{"formula": "Ca3ZnF8", "sg": "Cmmm", "xc": "DFT-PBE", "crystal density [g/cm^3]": 3.551, "mean nearest-neighbor separation [Å]": 2.285, "a-axis lattice constant [Å]": 7.587, "b lattice parameter [Å]": 10.81, "c [Å]": 3.849, "average distance from the Zn site to its 8 nearest neighbors [Å]": 2.268}
{"formula": "Li3V3NbO8", "sg": "R-3m", "xc": "DFT-PBE", "remark": "not the ground state", "crystal density [g/cm^3]": 4.322, "mean nearest-neighbor separation [Å]": 2.060, "a-axis lattice constant [Å]": 5.911, "c [Å]": 15.03, "average distance from the V site to its 6 nearest neighbors [Å]": 2.062}
{"formula": "HgMnSe2", "sg": "R3m", "xc": "DFT-PBE", "crystal density [g/cm^3]": 6.114, "mean nearest-neighbor separation [Å]": 2.584, "a-axis lattice constant [Å]": 4.317, "average distance from the Hg site to its 4 nearest neighbors [Å]": 2.698}
{"formula": "W3TiSe6Te2", "sg": "Pmm2", "xc": "PBE+D3(BJ)", "crystal density [g/cm^3]": 8.642, "mean nearest-neighbor separation [Å]": 2.570, "a-axis lattice constant [Å]": 3.361, "b lattice parameter [Å]": 13.00, "c [Å]": 5.842, "average distance from the Ti site to its 6 nearest neighbors [Å]": 2.609}
{"formula": "Al8N5P3", "sg": "P3m1", "xc": "r²SCAN+D3(BJ)", "crystal density [g/cm^3]": 2.370, "mean nearest-neighbor separation [Å]": 2.021, "a-axis lattice constant [Å]": 3.113, "c [Å]": 31.61, "average Al-site bond length (first coordination sphere) [Å]": 1.951}
{"formula": "SnBi5", "sg": "P-62m", "xc": "DFT-PBEsol", "crystal density [g/cm^3]": 10.89, "mean nearest-neighbor separation [Å]": 3.414, "average distance from the Sn site to its 12 nearest neighbors [Å]": 3.452}
{"formula": "YTi2TaO8", "sg": "I-4m2", "xc": "DFT-PBE", "crystal density [g/cm^3]": 5.390, "mean nearest-neighbor separation [Å]": 1.874, "a-axis lattice constant [Å]": 6.915, "c [Å]": 6.360, "average distance from the Ti site to its 4 nearest neighbors [Å]": 1.818}
{"formula": "Zr2TiC3", "sg": "I4/mmm", "xc": "DFT-PBE", "crystal density [g/cm^3]": 6.039, "mean nearest-neighbor separation [Å]": 2.234, "a-axis lattice constant [Å]": 3.263, "c [Å]": 13.76, "average distance from the Ti site to its 6 nearest neighbors [Å]": 2.278}
{"formula": "In3AlO6", "sg": "R3", "xc": "DFT-PBE", "crystal density [g/cm^3]": 6.524, "mean nearest-neighbor separation [Å]": 2.015, "a-axis lattice constant [Å]": 5.381, "c [Å]": 14.23, "average distance from the In site to its 6 nearest neighbors [Å]": 2.213}
{"formula": "Heusler VFe2Al", "case": "+1% biaxial strain in the (110) plane", "xc": "DFT-PBE", "crystal density [g/cm^3]": 6.643, "mean nearest-neighbor separation [Å]": 2.473, "minimum first-shell distance around Fe [Å]": 2.472, "maximum distance from Fe to its first-shell neighbors [Å]": 2.503, "out-of-plane strain ε⊥ for the (110) orientation [%]": -0.630}
{"formula": "zinc blende HgSe", "case": "-1.2% biaxial strain in the (001) plane", "xc": "DFT (r2SCAN)", "crystal density [g/cm^3]": 7.865, "mean nearest-neighbor separation [Å]": 2.677, "minimum first-shell distance around Se [Å]": 2.677, "maximum distance from Se to its first-shell neighbors [Å]": 2.677, "out-of-plane strain ε⊥ for the (001) orientation [%]": 1.825, "lab value": "unstrained HgSe (tiemannite, F-43m): density = 8.239 g/cm³ (X-ray)"}
{"formula": "CrTaTe4", "sg": "P-6m2", "xc": "rev-vdW-DF2", "remark": "doubtful: the cells may be in different spin or electronic states, so their differences needn't come from the stated change", "crystal density [g/cm^3]": 7.851, "mean nearest-neighbor separation [Å]": 2.749, "a-axis lattice constant [Å]": 3.667, "c [Å]": 13.50, "average distance from the Te site to its 3 nearest neighbors [Å]": 2.749}